Simulation summary

low-cristobalite SiO$_2$(101) carrying 4.9 single (Q³) SiOH groups per 100 Å², reaction O-H* + BH3 → O-BH2* + H2 (first ligand exchange), 1.63 nm² surface cell | rev-vdW-DF2//r2SCAN+rVV10 (remark: not checked against measurements) | initial-state adsorption energy ΔE$_{ads}$ (negative if energetically favourable): -0.87 eV | ΔE$_{rxn}$ (separated reactants → separated products): -1.36 eV | energy change on going from infinitely separated reactants to surface-bound products, before any desorb: -1.44 eV | ΔE$_{des}$ (gaseous product): 0.08 eV